DFT results

| Compound | Case | Theory | Remark | Quadrupole coupling C_Q of ¹⁷O [MHz] | Field-gradient asymmetry η |
|---|---|---|---|---|---|
| InGaZnO4 (amorphous) | O atom (neighbours Ga at 1.89 Å (which has 5 O), Zn at 2.11 Å (5 O), In at 2.14 Å (5 O), In at 2.29 Å (5 O); 2.58 Å from the defect) at an O vacancy holding one H (charge +1; as H on metal; the missing O was bonded to 3 In and 1 Zn; nearest metals Zn at 1.8 Å, In at 2.2 Å, In at 2.3 Å, In at 2.5 Å and Zn at 3.0 Å) | HSE06 on r2SCAN geometries | such values missed their lab check; a learned potential made the glass | 4.07 | 0.42 |